Computed values

r²SCAN predicts that Ti4V2Mo5 in P-1, No. 2 has a net magnetic moment μ of 0.00 Bohr magnetons per atom.

r²SCAN+rVV10 gives PaTe2Cl2 in C2/m, No. 12 a net magnetic moment μ of 0.00 Bohr magnetons per atom.